At the MACE-MPA-0 (machine-learned potential) level, Ni8As2P (space group No. 12) ((001)-plane biaxial strain: +0.8%) shows a strain-induced change in total energy of 0.974 meV per atom and an average of the two in-plane principal stresses (tension taken as positive) of 1.629 GPa.
At the r2SCAN level, Mg2Pb5S5Se2 (space group No. 8) (under uniaxial strain of -3% in the [010] direction) shows a me* of 0.27 m₀.